First-principles data

- GdAu (Pm-3m): r²SCAN Gd-site μ_spin magnitude (incl. SOC) 7.15 μ_B
- YCd3 (Cmcm): r²SCAN heat of formation -0.33 eV per atom
- NbFeAs (Pnma): HSE calculated E_gap 0.00 eV
- MgTi2 (Cmcm): r²SCAN electronic DOS at the Fermi energy 0.44 per eV per atom
- Ba3Fe3TaSi2O14 (P321): r²SCAN+U mean Bader effective charge Q_B of Ba 1.66 e, mean Bader effective charge Q_B of Fe 1.88 e, mean Bader effective charge Q_B of Ta 3.04 e, mean Bader effective charge Q_B of Si 3.30 e, mean Bader effective charge Q_B of O -1.45 e
- Sc3Zr3CuTe2 (P-62m): r²SCAN interband contribution to ε_2 at 0.5 eV 22, interband contribution to ε_2 at 0.75 eV 17, interband contribution to ε_2 at 1 eV 25, interband contribution to ε_2 at 1.25 eV 28, interband contribution to ε_2 at 1.5 eV 31, interband contribution to ε_2 at 2 eV 22
- MgPtCuZn (F-43m): r²SCAN reflectivity at 450 nm 42 %, reflectivity at 550 nm 71 %, reflectivity at 633 nm 87 %, reflectivity at 650 nm 88 %
- Mg4PdAg3 (P4/mmm): r²SCAN interband contribution to ε_2 at 3 eV 4.8, interband contribution to ε_2 at 5 eV 2.9
- MgNiSn3 (C2/m): r²SCAN color coordinate L* 84, colour parameter a* 2, b* coordinate in CIELAB colour space 3, chroma (C*_ab) 4
- Tl3TmY2S6 (C2/m): r²SCAN+rVV10 d_NN(Tm–S) 2.71 Å, d_NN(Y–S) 2.74 Å, d_NN(Tl–S) 3.20 Å
- AgCoIrF6 (P-31c): r²SCAN+U Bader volume averaged over Ag sites 20.2 Å^3, Bader volume averaged over Co sites 9.5 Å^3, Bader volume averaged over Ir sites 14.6 Å^3, Bader volume averaged over F sites 14.0 Å^3
- MoCrGaC (P6_3mc): r²SCAN EFG tensor eigenvalue V_zz for Mo -0.46 ×10²¹ V/m², Mo-site field-gradient asymmetry parameter 0.00, magnitude of the Mo quadrupole coupling constant 0.245 MHz, max. NQR freq. (Mo) 0.073 MHz, EFG tensor eigenvalue V_zz for Cr 1.68 ×10²¹ V/m², Cr-site field-gradient asymmetry parameter 0.00